Simulation summary

| crystal | symmetry | method | remark | formation energy per atom [eV atom⁻¹] |
|---|---|---|---|---|
| Zn4SbP3I4 | Cm, #8 | r2SCAN+D3(BJ) | doubtful: it includes the strain energy of another functional's geometry | -0.51 |
| Ga3In3Fe2Sc8 | I4/mmm, #139 | PBEsol | - | -0.46 |
| GaPt2La2Ge5 | Amm2, #38 | LDA | doubtful: it includes the strain energy of another functional's geometry | -0.82 |
| Mg6SiCTe2 | Fm-3m, #225 | revTPSS | - | -0.33 |
| Al6GaInP4As4 | Imm2, #44 | MS-PBEl | - | -0.53 |
| TiAu3Zn2 | P4/mmm | SCAN+rVV10 | doubtful: it includes the strain energy of another functional's geometry | -0.42 |
| La5Ca | P4/mmm, #123 | MACE-MPA-0 (machine-learned potential) | - | 0.02 |
| MoW3S6 | Pm | SevenNet-l3i5 (machine-learned potential) | - | -0.58 |
| Ag3Pt2 | P42/m, #84 | SevenNet-0 (machine-learned potential) | - | 0.05 |
| Ag5NiIr | Cm, #8 | PBEsol | - | 0.28 |
| Y2SrTe4 | Cmcm, #63 | PBEsol | - | -1.49 |
| Sr4IrS6 | R-3c | LDA | doubtful: it includes the strain energy of another functional's geometry | -1.86 |